First-principles data

1. NbReSi4 [Cmmm]: r2SCAN meta-GGA total magnetic moment per atom 0.00 μB per atom
2. Ni2BeH [P-4m2]: r2SCAN meta-GGA total magnetic moment per atom 0.00 μB per atom
3. BeSiTe3 [Pcca]: r2SCAN+rVV10 total magnetic moment per atom 0.00 μB per atom
4. Fe2VS4 [Fdd2]: r2SCAN+rVV10 total magnetic moment per atom 0.00 μB per atom